| Compound | Symmetry | System | Method | Remark | Density of states within about 0.2 eV of the Fermi level [states/eV per atom] |
|---|---|---|---|---|---|
| silver telluride | F4̄3m | P = 2 GPa | revPBE | doubtful: the average over energy may be far from the value at the Fermi level itself, and can even change the other way | 0.100 |